Calculated properties

Within HSE06 on r2SCAN geometries, a Ga atom (bonded to 4 O at 1.80 to 1.90 Å) (the higher in coupling of 2 such) in InGaZnO₄ quenched into the amorphous state at 270 K ps⁻¹ (melt-quench model no. 7, without defects) (remark: such values missed their lab check; a learned potential made the glass) is found to have a gallium-71 quadrupolar coupling C_Q of -17.6 MHz.